Within DFT-r2SCAN, V4C2N [C2/c] is found to have a formation energy per atom of -0.81 eV per atom.

Within DFT-r2SCAN, Ag2AuIn5Bi [P3m1] is found to have a formation energy per atom of -0.10 eV per atom.

Within DFT-r2SCAN, NaAsTeSe [Cc] is found to have a formation energy per atom of -0.57 eV per atom.

Within DFT-r2SCAN, BaSbO3 [R-3] is found to have a formation energy per atom of -2.20 eV per atom.

Within DFT-PBE, NbS [Pnma] is found to have a formation energy per atom of -0.96 eV per atom.

Ba2MnO3(OH) [P21] was studied in r²SCAN+rVV10, where its formation energy per atom equals -2.46 eV per atom.

Lu2SeO6 [P321] was studied in DFT-HSE06, where its formation energy per atom equals -2.34 eV per atom.

monoclinic ZnP2 was studied in DFT-r2SCAN, where its formation energy per atom equals -0.33 eV per atom. When ZnP2 (phase not stated) is measured, the formation enthalpy is -24.3 kcal/mol (298 K).

Within r²SCAN+rVV10, Cs6Te2BrCl [P4mm] is found to have a formation energy per atom of -1.60 eV per atom.

Within HSEsol, NaYSiS4 [Ama2] is found to have a formation energy per atom of -1.50 eV per atom.

Within r²SCAN+rVV10, Ir2OSe2 [Pbcn] is found to have a formation energy per atom of -0.36 eV per atom.

Hf5Pt3B [P63/mcm] was studied in r²SCAN+rVV10, where its formation energy per atom equals -0.94 eV per atom.

Th2Ru3Ir3B4 [Cmmm] was studied in DFT-r2SCAN, where its formation energy per atom equals -0.69 eV per atom.

Within r²SCANh, La4O4Se3 [Amm2] is found to have a formation energy per atom of -3.17 eV per atom.

Ce2AsO2 [P-3m1] was studied in DFT-r2SCAN, where its formation energy per atom equals -2.97 eV per atom.

BaCuO2Br [Cmcm] was studied in r²SCANh, where its formation energy per atom equals -1.81 eV per atom.

Within optB86b-vdW, 1T-SnSe2 is found to have a formation energy per atom of -0.34 eV per atom. Experiment gives it a formation enthalpy of -124.7 kJ/mol (298 K).

Within r²SCAN+U+rVV10, MnBr2 [Pnnm] is found to have a formation energy per atom of -1.22 eV per atom. In experiments on MnBr2 (P-3m1), the formation enthalpy is -92 kcal/mol (298 K, from Mn(s) and liquid Br2, evaluated from literature data).

Within vdW-DF-cx, Ca3S2Br2 [I4/mmm] is found to have a formation energy per atom of -2.12 eV per atom.

Rb2HgPdCl6 [I4/mmm] was studied in HSEsol, where its formation energy per atom equals -1.30 eV per atom.

Within r²SCAN+U, Li2SnO3 [C2/c] is found to have a formation energy per atom of -2.13 eV per atom.

Within DFT-r2SCAN, LiTlWO4 [F-43m] is found to have a formation energy per atom of -2.03 eV per atom.

Cs2PtP2 [Cmcm] was studied in r²SCAN+rVV10, where its formation energy per atom equals -0.68 eV per atom.

Nb5AuGaB [Fmmm] was studied in DFT-PBE, where its formation energy per atom equals -0.30 eV per atom.

Within r²SCAN+U, Li3Co5O8 [R-3m] is found to have a formation energy per atom of -1.55 eV per atom.

Within r²SCAN+U, CaF2-type UN2 (non-spin-polarized) is found to have a formation energy per atom of -1.26 eV per atom.

Within DFT-r2SCAN, VBO4 [I-4] is found to have a formation energy per atom of -2.49 eV per atom.

Within r²SCAN+U, ZnCo(SeO3)2 [Pnn2] is found to have a formation energy per atom of -1.12 eV per atom.

Within DFT-r2SCAN, La2Cu2Tl [P4/mbm] is found to have a formation energy per atom of -0.31 eV per atom.

DyScGe [I4/mmm] was studied in DFT-r2SCAN, where its formation energy per atom equals -0.85 eV per atom.

Cs3SrTlPb3 [P21/m] was studied in DFT-r2SCAN, where its formation energy per atom equals -0.39 eV per atom.

C5H8N2BrCl [Cmcm] was studied in r²SCAN+D4, where its formation energy per atom equals -0.13 eV per atom.